Computed values

Within r²SCAN, an O atom (bonded to 1 In and 3 Zn; 3.86 Å from the defect) at an O vacancy holding two H (charge 0; as two H on metals; the missing O was bonded to 2 In, 1 Ga and 1 Zn; nearest metals Ga at 1.7 Å, Zn at 2.1 Å, In at 2.5 Å, In at 2.8 Å and Ga at 2.9 Å) in low-density amorphous InGaZnO4 (5.53 g/cm³) (remark: such values missed their lab check; a learned potential made the glass) is found to have a quadrupole coupling C_Q of ¹⁷O of 2.16 MHz and a field-gradient asymmetry η of 0.27.